Formula  Symmetry  experiment  Method  Result
rock-salt VN  Fm-3m  -  BEEF-vdW  spin magnetic moment μ_S on the vanadium atom 0.57 μ_B
D022 VNi3  -  -  RPBE  spin magnetic moment μ_S on the vanadium atom 0.00 μ_B; spin magnetic moment μ_S on the nickel atom 0.00 μ_B
body-centered cubic V  -  -  rev-vdW-DF2  spin magnetic moment μ_S on the vanadium atom 0.00 μ_B
VCl3  R-3  -  HSE06+D3  spin magnetic moment μ_S on the vanadium atom 1.73 μ_B
corundum-type V2O3  R-3c  ordered moment = 1.2 μB (for V)  r2SCAN  spin magnetic moment μ_S on the vanadium atom 1.38 μ_B
TiAl3-type VPt3  -  VPt3 (phase not stated): ordered moment = 1 μB (for V, 1.7 K, atomically ordered)  vdW-DF2  spin magnetic moment μ_S on the vanadium atom 1.16 μ_B; spin magnetic moment μ_S on the platinum atom 0.07 μ_B
A15 V3Sn  -  -  PBE+D3  spin magnetic moment μ_S on the vanadium atom 0.00 μ_B
C40 VSi2  P6422  -  r2SCAN  spin magnetic moment μ_S on the vanadium atom 0.18 μ_B